We ran r²SCAN on the (100) surface of TaRhSn in F-43m (ending in half a plane of Rh over TaSn) and found that its Δz of surface Rh (positive away from the slab center) is -0.28 Å.

When a C9H10AgNO2(001) slab in P2_1 (H-terminated, with H (out of CH), C (out of CH), H, C, C and CH beneath) is calculated with r²SCAN+rVV10, the Δz of surface H (positive away from the slab center) is -0.35 Å.

When an ilmenite-type magnesium metagermanate(10-11) slab in R-3 (O-terminated, with Ge beneath) is calculated with r²SCAN, the Δz of surface O (positive away from the slab center) is 0.20 Å.

When a (10-10)-oriented surface of titanium molybdenum aluminum carbide TiMo2AlC2 in P6_3/mmc (terminated by 0.5 Al (out of TiAl), with Mo (out of MoC), C (out of MoC), TiAl0.5 (out of TiAl) and MoC beneath) is calculated with r²SCAN, the Δz of surface Al (positive away from the slab center) is -0.15 Å.